Computed values

formula, space group, system, functional, remark, result
FePt2Ni, Pmmm, "(110) surface, 8.6 Å film", optB88-vdW, -, work function φ 5.19 eV
K2TaNbO6, Fm-3m, -, PBEsol, doubtful: it includes the strain energy of another functional's geometry, "energy of mixing ΔE_mix (reference states: KTaO3 and KNbO3, both in space group Pm-3m) 0.448 meV per atom"
monoclinic copper germanium sulfide (010), -, d_slab = 11.1 Å, PET-MAD-S 1.6 (machine-learned potential), -, γ_surf 0.48 J m⁻²
Mn-Ni-Ga compound MnNiGa, No. 194, -, LDA, -, DOS near EF (about ±0.4 eV) 0.693 states/eV per atom; near-EF spin polarization -20.84 %; max. atomic spin moment ms 2.862 μB